cubic Sc2O3, zirconium incorporated on the scandium sublattice (Zr_Sc), site 8a, first shell 6 × O at 2.12 Å on average, μi = μi(elemental)
functional: rev-vdW-DF2 with HSE06 band edges
remark: not checked against measurements
energy of defect formation with the Fermi level at the gap centre: -0.01 eV
equilibrium charge state for a mid-gap Fermi level: 1 e

1T-HfS2, silicon incorporated on the hafnium sublattice (Si_Hf), using elemental reference phases for the atomic chemical potentials
functional: r2SCAN+rVV10 with HSE06 band edges
remark: not checked against measurements
energy of defect formation with the Fermi level at the gap centre: 4.38 eV
equilibrium charge state for a mid-gap Fermi level: 0.00 e